DFT results

At the RPBE//rev-vdW-DF2 level, CO2* → CO* + O* on Ir(211) at a CO precoverage of 7.3 nm⁻² (1.09 nm² cell) (remark: the layer rearranges into a higher form than its reference, and a lower one may exist; the layer has a lower arrangement that the search missed; the barrier may be too high, as the path starts above the reactants' lowest state; counts from the reactant's rearranged layer) shows a reverse reaction barrier with respect to separately adsorbed products of 1.64 eV.